DFT results

When WLiF6 (space group P-1, #2) is calculated with r2SCAN+U, the single-crystal elastic constant C24 is 6.8 GPa, the single-crystal elastic constant C25 is -0.9 GPa, the single-crystal elastic constant C26 is -0.3 GPa, the single-crystal elastic constant C34 is -0.8 GPa, the single-crystal elastic constant C35 is 0.6 GPa and the single-crystal elastic constant C36 is -0.8 GPa. We ran r2SCAN on CuCo2Ge (space group I4/mmm, #139) and found that its single-crystal elastic constant C11 is 298 GPa, its single-crystal elastic constant C12 is 75.0 GPa, its single-crystal elastic constant C13 is 147 GPa, its single-crystal elastic constant C33 is 209 GPa, its single-crystal elastic constant C44 is 127 GPa and its single-crystal elastic constant C66 is 51.7 GPa. We ran r2SCAN on Sn6Mn6Ho (space group P6/mmm, #191) and found that its single-crystal elastic constant C11 is 121 GPa, its single-crystal elastic constant C12 is 22.7 GPa, its single-crystal elastic constant C13 is 33.7 GPa, its single-crystal elastic constant C33 is 173 GPa and its single-crystal elastic constant C44 is 46.5 GPa. We ran r2SCAN on GaRh3Y4 (space group Pmm2, #25) and found that its single-crystal elastic constant C44 is 41.8 GPa, its single-crystal elastic constant C55 is 27.0 GPa and its single-crystal elastic constant C66 is 40.5 GPa. We ran r2SCAN+rVV10 on ordered In0.5Ga0.5S (space group C2/c, #15) and found that its single-crystal elastic constant C44 is 15.8 GPa, its single-crystal elastic constant C55 is 25.4 GPa, its single-crystal elastic constant C66 is 5.7 GPa, its single-crystal elastic constant C15 is -6.8 GPa, its single-crystal elastic constant C25 is -5.2 GPa and its single-crystal elastic constant C35 is -14.2 GPa. We ran r2SCAN on Mn3WB4 (space group Pm, #6) and found that its single-crystal elastic constant C46 is -14.8 GPa. When Hf4AgIn3 (space group I4/mmm) is calculated with r2SCAN, the single-crystal elastic constant C11 is 160 GPa, the single-crystal elastic constant C12 is 83.3 GPa, the single-crystal elastic constant C13 is 87.0 GPa, the single-crystal elastic constant C33 is 157 GPa, the single-crystal elastic constant C44 is 78.3 GPa and the single-crystal elastic constant C66 is 36.0 GPa. We ran r2SCAN on Ga6La2Ba (space group P6/mmm, #191) and found that its single-crystal elastic constant C11 is 135 GPa, its single-crystal elastic constant C12 is 33.8 GPa, its single-crystal elastic constant C13 is 28.3 GPa, its single-crystal elastic constant C33 is 101 GPa and its single-crystal elastic constant C44 is 43.2 GPa.